{"compound": "AgGa3As2S2", "space_group": "P-4m2", "method": "r2SCAN", "lowest optical phonon at the zone centre (negative if imaginary) [cm⁻¹]": 39.61}
{"compound": "MgZn3Se4", "space_group": "P-43m", "method": "HISS+SOC", "remark": "without LO-TO splitting", "highest zone-center phonon frequency [cm⁻¹]": 304}